First-principles data

At the PBE level, Mg<sub>2</sub>SnTiO<sub>6</sub> (space group Pmm2, No. 25) shows an E<sub>f</sub> of -2.25 eV per atom.
At the GLLB-SC level, Li<sub>2</sub>BiNbO<sub>6</sub> (space group R3, No. 146) (+1% [0001] uniaxial strain) shows a m<sub>e</sub>* of 0.70 m_0.
According to PBE, SmLa<sub>3</sub>Ni<sub>4</sub>Si<sub>4</sub> (space group P4mm, No. 99) has an atomic volume of 19.7 Å^3/atom.
According to PET-OMat-S (machine-learned potential), TiTaRuCu (space group P4mm, No. 99) has a softest optical mode frequency at q = 0 (negative if unstable) of 117.1 cm⁻¹.